DFT results

Within r2SCAN+D4, the (11-20) surface of InAlBP3 (space group P3m1) (7.4 Å film) (remark: doubtful: it includes the strain energy of another functional's geometry) is found to have a surface energy σ of 0.59 J/m^2. The (11-20) surface of rhombohedral In3Al2P3Sb2 (space group R3m, #160) (4.2 Å film) was studied in PET-OMat-S+D3(BJ) (machine-learned potential), where its surface energy σ equals 0.59 J/m^2. Within HSE12s, the (001) surface of orthorhombic MnPt3Cu (space group Cmcm, #63) (5.8 Å film) (remark: not the ground state; doubtful: it includes the strain energy of another functional's geometry) is found to have a surface energy σ of 1.81 J/m^2. The (110) surface of tetragonal Ti3Co5Al2 (space group P4/mmm, #123) (6.2 Å film) was studied in DFT (r2SCAN) (remark: doubtful), where its surface energy σ equals 2.31 J/m^2.